Calculated properties

Compound  Space group  System  Method  Remark  Result
Zr3Y6O13Cl2F2  R-3m  -  r²SCAN+rVV10  -  shear modulus μ 42 GPa; E 109 GPa
Hf4CaN6  P2/m  -  r2SCAN  -  ρ_calc 9.23 g/cc; energy above the lowest-energy combination of other phases 35 meV per atom; cohesive energy E_c 6.95 eV per atom
NiTb18Pb8I18  P-3m1  -  r²SCAN+rVV10  4f moments left out  magnetization M 0.05 μ_B/atom
strontium orthoplumbate  Pbam  element: O, temperature: 1200, vacancies: 2  PET-MAD corrected by r²SCAN, by classical dynamics  perhaps an upper limit  log10 of the O tracer diffusion coefficient (or its upper bound) at 1200 K with 2% O vacancies, from MD with a DFT-corrected potential -7.15 cm²/s
MgTe2O5  P42/nbc  -  r2SCAN  -  shear modulus μ 34 GPa; E 85 GPa
Cu3BiLa2Sr2RbO10  P-1  -  r2SCAN  -  Wulff area ratio A_{hkl}/A_total for the dominant form 85 %; Wulff shape flatness 9.78; degree of elongation of the equilibrium particle shape 1.17; equilibrium crystal shape (ECS) sphericity Ψ 0.42
La2CuGaO6  R-3  -  r2SCAN  -  ρ_calc 7.18 g/cc; energy above the lowest-energy combination of other phases 37 meV per atom; cohesive energy E_c 5.74 eV per atom
Ca2PI  R-3m  -  HSE06  -  formation enthalpy -1.55 eV per atom